According to PET-OMAD-S (machine-learned potential), AlB2N2P (space group I-4m2) has an elastic constant C44 of 187.6 GPa, a Poisson's ratio (Hill average) of 0.188, a Vickers hardness (empirical estimate) of 24.33 GPa, a longitudinal speed of sound in a polycrystal of 11.47 km/s, a transverse speed of sound in a polycrystal of 7.110 km/s and an elastic Debye temperature of 1108 K.
According to MACE-MPA-0 (machine-learned potential), VRuGa intermetallic (space group I4mm) has an elastic constant C44 of 107.8 GPa, a Poisson's ratio (Hill average) of 0.348, a longitudinal speed of sound in a polycrystal of 5.690 km/s, a transverse speed of sound in a polycrystal of 2.744 km/s and an elastic Debye temperature of 383.9 K.
At the PET-OMat-S (machine-learned potential) level, Hf2Ru3Sn intermetallic (space group P-3m1) shows an elastic constant C44 of 106.2 GPa, a Poisson's ratio (Hill average) of 0.275, a longitudinal speed of sound in a polycrystal of 5.056 km/s, a transverse speed of sound in a polycrystal of 2.819 km/s and an elastic Debye temperature of 364.7 K.
At the HSEsol level, YPtAl intermetallic (space group P-62m) shows an elastic constant C44 of 57.31 GPa, a Poisson's ratio (Hill average) of 0.346, a longitudinal speed of sound in a polycrystal of 4.461 km/s, a transverse speed of sound in a polycrystal of 2.162 km/s and an elastic Debye temperature of 270.2 K.
According to PET-OMAD-S+D3(BJ) (machine-learned potential), the magnesium gallium selenide MgGa2Se4 (space group P-42m) has an elastic constant C44 of 27.57 GPa, a Poisson's ratio (Hill average) of 0.283, a longitudinal speed of sound in a polycrystal of 3.948 km/s, a transverse speed of sound in a polycrystal of 2.172 km/s and an elastic Debye temperature of 250.8 K.
According to MACE-MPA-0 (machine-learned potential), IrPtAl2 intermetallic (space group P4/mmm) has an elastic constant C44 of 83.73 GPa, a Poisson's ratio (Hill average) of 0.344, a longitudinal speed of sound in a polycrystal of 5.279 km/s, a transverse speed of sound in a polycrystal of 2.571 km/s and an elastic Debye temperature of 355.3 K.
At the SevenNet-0+D3(BJ) (machine-learned potential) level, the cesium potassium silver telluride CsKAg2Te2 (space group P-3m1) shows an elastic constant C44 of 9.36 GPa, a Poisson's ratio (Hill average) of 0.284, a longitudinal speed of sound in a polycrystal of 2.701 km/s, a transverse speed of sound in a polycrystal of 1.482 km/s and an elastic Debye temperature of 152.9 K.
At the PET-OMAD-S (machine-learned potential) level, AgAu2In intermetallic (space group P4/mmm) (remark: doubtful: it relaxed to a cell whose proportions differ from the given one's by over 8%) shows an elastic constant C44 of 26.74 GPa, a Poisson's ratio (Hill average) of 0.433, a longitudinal speed of sound in a polycrystal of 3.071 km/s, a transverse speed of sound in a polycrystal of 1.058 km/s and an elastic Debye temperature of 137.0 K.
According to PET-OMAD-S (machine-learned potential), the scandium hafnium tin nitride ScHfSnN (space group P-3m1) has an elastic constant C44 of 72.21 GPa, a Poisson's ratio (Hill average) of 0.279, a longitudinal speed of sound in a polycrystal of 4.843 km/s, a transverse speed of sound in a polycrystal of 2.683 km/s and an elastic Debye temperature of 350.6 K.
At the SevenNet-l3i5 (machine-learned potential) level, SrNiGa3 (space group I4mm) shows an elastic constant C44 of 23.55 GPa, a Poisson's ratio (Hill average) of 0.340, a longitudinal speed of sound in a polycrystal of 3.856 km/s, a transverse speed of sound in a polycrystal of 1.900 km/s and an elastic Debye temperature of 234.6 K.
At the PET-OMat-S (machine-learned potential) level, MgAu2Al (space group P4/mmm) shows an elastic constant C44 of 38.67 GPa, a Poisson's ratio (Hill average) of 0.382, a longitudinal speed of sound in a polycrystal of 3.410 km/s, a transverse speed of sound in a polycrystal of 1.492 km/s and an elastic Debye temperature of 194.0 K.
According to PET-OMat-S (machine-learned potential), Pd2AuAl3 intermetallic (space group P4/mmm) has an elastic constant C44 of 55.20 GPa and a Poisson's ratio (Hill average) of 0.387.